DFT results

At the PBEsol level, C diffusion along the Cu(111)/Ti(0001) coincidence interface (matched at 4:3 surface cells, rotated by 30°, Ti strained by -0.6% and -0.6%) (remark: the same calculation in r2SCAN missed its lab check; an idealized interface; the defect probably lies lower away from the interface) shows a relative stability of the C interstitial (energy above the lowest-energy C state there) of 0.00 eV.